Calculations on Ga substituting for Ru at the unstable stacking fault for 1/3[-12-10] slip on (10-10) in Ru (P63/mmc) with DFT (r2SCAN) (remark: not checked against measurements) yield a segregation energy (on the site nearest the fault plane, negative if bound) of -0.386 eV and a segregation energy (on the lowest site near the fault, negative if bound) of -0.627 eV.

With r²SCAN (VASP), we obtain for Tl substituting for Al at an intrinsic stacking fault (ISF) on (111) in AlSb (aluminum antimonide) (F-43m) (charge 0) (remark: not checked against measurements) a segregation energy (on the site nearest the fault plane, negative if bound) of -0.020 eV.